Simulation summary

1. LaNi$_4$Pd (Cmmm, No. 65): r2SCAN meta-GGA interband ε$_2$ at 3 eV 14, interband ε$_2$ at 5 eV 7.1
2. Mg$_3$Cu$_8$Sn (R3m, No. 160): r2SCAN meta-GGA interband ε$_2$ at 0.5 eV 169, interband ε$_2$ at 0.75 eV 65, interband ε$_2$ at 1 eV 31, interband ε$_2$ at 1.25 eV 17, interband ε$_2$ at 1.5 eV 17, interband ε$_2$ at 2 eV 21
3. Y$_8$CTe$_3$S$_3$ (R$\bar{3}$m, No. 166): r2SCAN+rVV10 interband ε$_2$ at 3 eV 4.6, interband ε$_2$ at 5 eV 6.1
4. La$_2$Ni$_4$Ga$_3$Al (P$\bar{4}$m2, No. 115): r2SCAN meta-GGA interband ε$_2$ at 0.5 eV 99, interband ε$_2$ at 0.75 eV 53, interband ε$_2$ at 1 eV 34, interband ε$_2$ at 1.25 eV 21, interband ε$_2$ at 1.5 eV 19, interband ε$_2$ at 2 eV 16
5. YAgZnAl (F$\bar{4}$3m, No. 216): r2SCAN meta-GGA interband ε$_2$ at 3 eV 14, interband ε$_2$ at 5 eV 6.5
6. Zr2Pd5Pt (Pbam): r2SCAN meta-GGA interband ε$_2$ at 0.5 eV 8.9, interband ε$_2$ at 0.75 eV 9.2, interband ε$_2$ at 1 eV 12, interband ε$_2$ at 1.25 eV 15, interband ε$_2$ at 1.5 eV 20, interband ε$_2$ at 2 eV 44
7. YRhGe$_3$ (Pmn2$_1$, No. 31): r2SCAN meta-GGA interband ε$_2$ at 3 eV 14, interband ε$_2$ at 5 eV 10
8. BaLaPd$_4$ (F$\bar{4}$3m, No. 216): r2SCAN meta-GGA interband ε$_2$ at 3 eV 17, interband ε$_2$ at 5 eV 7.6
9. Hf4GaGe (I422): r2SCAN meta-GGA interband ε$_2$ at 3 eV 16, interband ε$_2$ at 5 eV 8.0
10. Pt$_2$AgSn (Fm$\bar{3}$m, No. 225): r2SCAN meta-GGA interband ε$_2$ at 3 eV 9.7, interband ε$_2$ at 5 eV 7.2
11. La$_2$Rh$_4$Bi$_3$ (Cmce, No. 64): r2SCAN meta-GGA interband ε$_2$ at 0.5 eV 52, interband ε$_2$ at 0.75 eV 48, interband ε$_2$ at 1 eV 34, interband ε$_2$ at 1.25 eV 30, interband ε$_2$ at 1.5 eV 24, interband ε$_2$ at 2 eV 18
12. HfZr$_2$Ga$_9$ (P4/mmm, No. 123): r2SCAN meta-GGA interband ε$_2$ at 0.5 eV 58, interband ε$_2$ at 0.75 eV 44, interband ε$_2$ at 1 eV 37, interband ε$_2$ at 1.25 eV 29, interband ε$_2$ at 1.5 eV 20, interband ε$_2$ at 2 eV 16
13. VMoIr$_6$ (P$\bar{6}$m2, No. 187): r2SCAN meta-GGA interband ε$_2$ at 3 eV 40, interband ε$_2$ at 5 eV 12
14. Sr$_5$Ni$_2$Zn$_5$ (C2/m, No. 12): r2SCAN meta-GGA interband ε$_2$ at 3 eV 6.0, interband ε$_2$ at 5 eV 2.6
15. terbium tetraboride (TbB$_4$) (P4/mbm, No. 127): r2SCAN meta-GGA interband ε$_2$ at 0.5 eV 52, interband ε$_2$ at 0.75 eV 47, interband ε$_2$ at 1 eV 29, interband ε$_2$ at 1.25 eV 16, interband ε$_2$ at 1.5 eV 9.9, interband ε$_2$ at 2 eV 7.5
16. TaW$_5$ (Cmmm, No. 65): r2SCAN meta-GGA interband ε$_2$ at 0.5 eV 37, interband ε$_2$ at 0.75 eV 28, interband ε$_2$ at 1 eV 35, interband ε$_2$ at 1.25 eV 34, interband ε$_2$ at 1.5 eV 30, interband ε$_2$ at 2 eV 23
17. Sr$_2$AgAu$_3$Sn$_4$ (P$\bar{4}$m2, No. 115): r2SCAN meta-GGA interband ε$_2$ at 0.5 eV 65, interband ε$_2$ at 0.75 eV 31, interband ε$_2$ at 1 eV 20, interband ε$_2$ at 1.25 eV 25, interband ε$_2$ at 1.5 eV 13, interband ε$_2$ at 2 eV 9.7
18. LaAu$_4$Ga$_2$Al (R$\bar{3}$m, No. 166): r2SCAN meta-GGA interband ε$_2$ at 0.5 eV 82, interband ε$_2$ at 0.75 eV 82, interband ε$_2$ at 1 eV 52, interband ε$_2$ at 1.25 eV 37, interband ε$_2$ at 1.5 eV 25, interband ε$_2$ at 2 eV 20
19. rock-salt lanthanum phosphide: r2SCAN+rVV10 interband ε$_2$ at 0.5 eV 11, interband ε$_2$ at 0.75 eV 10, interband ε$_2$ at 1 eV 9.1, interband ε$_2$ at 1.25 eV 8.4, interband ε$_2$ at 1.5 eV 7.9, interband ε$_2$ at 2 eV 8.1
20. Sc3AlB4 (Pmmm): r2SCAN meta-GGA interband ε$_2$ at 0.5 eV 31, interband ε$_2$ at 0.75 eV 24, interband ε$_2$ at 1 eV 20, interband ε$_2$ at 1.25 eV 19, interband ε$_2$ at 1.5 eV 15, interband ε$_2$ at 2 eV 13
21. Zr$_5$BiP$_2$ (I4/mcm, No. 140): r2SCAN meta-GGA interband ε$_2$ at 0.5 eV 52, interband ε$_2$ at 0.75 eV 47, interband ε$_2$ at 1 eV 45, interband ε$_2$ at 1.25 eV 33, interband ε$_2$ at 1.5 eV 25, interband ε$_2$ at 2 eV 16
22. Sc3PdAl3Ge2 (P-62m): r2SCAN meta-GGA interband ε$_2$ at 0.5 eV 31, interband ε$_2$ at 0.75 eV 14, interband ε$_2$ at 1 eV 22, interband ε$_2$ at 1.25 eV 23, interband ε$_2$ at 1.5 eV 23, interband ε$_2$ at 2 eV 23
23. UNiC2 (P4/nmm): r2SCAN meta-GGA interband ε$_2$ at 0.5 eV 34, interband ε$_2$ at 0.75 eV 41, interband ε$_2$ at 1 eV 35, interband ε$_2$ at 1.25 eV 32, interband ε$_2$ at 1.5 eV 28, interband ε$_2$ at 2 eV 21
24. Rh$_2$Pt$_6$Zn (P4$_2$/mnm, No. 136): r2SCAN meta-GGA interband ε$_2$ at 0.5 eV 170, interband ε$_2$ at 0.75 eV 88, interband ε$_2$ at 1 eV 60, interband ε$_2$ at 1.25 eV 38, interband ε$_2$ at 1.5 eV 30, interband ε$_2$ at 2 eV 25